formula; space group; functional; elastic stiffness C11 [GPa]; elastic stiffness C12 [GPa]; elastic stiffness C13 [GPa]; elastic stiffness C22 [GPa]; elastic stiffness C23 [GPa]; elastic stiffness C33 [GPa]
C6H16Cl4N2Pb; P2_1/c, #14; r2SCAN+rVV10; 25.3; 11.6; 13.0; 21.6; 14.4; 29.3